DFT results

With HSE06, we obtain for interstitial Co (Co_i) in α-aluminum oxide [R-3c] (ground-state configuration in each charge state) (remark: not checked against measurements) a lowest principal value of the elastic dipole (positive if it expands the crystal) (charge +3, Fermi level at the valence band top) of 5.9 eV, a middle principal value of the elastic dipole (positive if it expands the crystal) (charge +3, Fermi level at the valence band top) of 5.9 eV and a highest principal value of the elastic dipole (positive if it expands the crystal) (charge +3, Fermi level at the valence band top) of 46.0 eV.
With RPBE ΔSCF on r2SCAN+rVV10 geometries, we obtain for a C atom (bonded to 3 F and C) of intact adsorbed CF3COOH on clean Cu(111) (surface coverage 1.14 nm⁻²) (remark: its lab check passed, but had no case like this; a charge-transfer final state, so the main line may lie higher) a core-level C 1s binding energy (from the Fermi level, calibrated to one measured line) of 292.14 eV.
With ωB97M-V//ωB97X-D3(BJ), we obtain for gaseous InFI (name: fluoroiodoindium) (remark: not checked against measurements) a vertical ionization energy of 8.84 eV, an adiabatic ionization energy of 8.03 eV and an adiabatic electron affinity of 3.24 eV.
Calculations on an O atom (neighbours Zn at 1.96 Å (which has 4 O), Zn at 2.09 Å (4 O), In at 2.20 Å (6 O), In at 2.40 Å (6 O); H at 2.23 Å; 2.23 Å from the defect) at interstitial H (charge 0; as H on metal; nearest metals Zn at 1.7 Å, Zn at 1.9 Å, Zn at 2.5 Å, Zn at 3.1 Å and Zn at 3.1 Å) in a-InZnO (In:Zn = 1:1) with r2SCAN (remark: a learned potential made the glass; the structure isn't a minimum in HSE06; this form is never the stable one in HSE06) yield an isotropic ¹⁷O hyperfine coupling of -52.3 MHz, a principal ¹⁷O hyperfine value (smallest in size) of -31.1 MHz, a principal ¹⁷O hyperfine value (middle in size) of -31.4 MHz and a principal ¹⁷O hyperfine value (largest in size) of -94.5 MHz.